Calculated properties

Compound  Symmetry  Case  measured  Functional  Remark  Result
BaSeSr₃Te₃  #38  (010) in-plane biaxial strain of +2%  -  DFT-LDA  doubtful  average electron effective mass 0.33 m_0
CsCl-type GaRu  -  (001) in-plane biaxial strain of +0.75%  -  DFT (PBEsol)  -  mean density of states in a window of roughly ±0.2 eV centred on EF 0.879 states/eV per atom; mean carrier speed at the Fermi energy 4.895 10⁵ m/s; E_strain 1.348 meV atom⁻¹; average of the two in-plane principal stresses (tension taken as positive) 2.330 GPa
CrNi₂O₈Zn₅  #123  -  -  SevenNet-0 (machine-learned potential)  -  VRH shear modulus G 43.80 GPa; isotropic Young's modulus in the Voigt–Reuss–Hill (VRH) scheme 120.7 GPa; C11 247.0 GPa; C12 174.0 GPa; C13 131.2 GPa; C33 170.0 GPa
Ag₂In₂Y  #139  -  -  DFT-LDA  -  V/N 21.6 Å^3/atom
MoNbSe₈Ti₂  #8  -  -  rVV10  -  enthalpy of formation -0.78 eV/atom
HfV3O8  C2/m  -  -  HSE03  -  net spin moment 0.25 μB/atom
C₂O₆P₂S₂  #15  6 GPa  -  r2SCAN+D3(BJ)  -  V/N 12.5 Å^3/atom
HgSe  #139  -  -  DFT (PBEsol)  -  mean density of states in a window of roughly ±0.2 eV centred on EF 0.464 states/eV per atom; mean carrier speed at the Fermi energy 7.427 10⁵ m/s
Cu₆Ni  #12  ε_[010] = -0.75%, uniaxial  -  MEAM (force field)  -  E_strain 0.335 meV atom⁻¹; axial stress under uniaxial loading (tensile positive) -1.250 GPa
Cu₂Hf₅Pt₂Zr₃  #8  1.5 GPa  -  DFT (PBEsol)  -  computed band gap 0.00 eV
Al₂GaN₆Sc₃  #8  ε_[001] = -1.6%, uniaxial  -  PET-MAD-S 1.6+D3(BJ) (machine-learned potential)  -  V/N 11.9 Å^3/atom
CdI2-type Br₂Fe  #164  UUD spin structure  Br2Fe (hexagonal, P-3m1): ordered moment = 4.4 μB (for Fe, neutron diffraction)  v2-sregTM  -  mean density of states in a window of roughly ±0.4 eV centred on EF 0.879 states/eV per atom; DOS spin polarization near EF -29.87 %; largest atomic spin magnetic moment 3.501 μB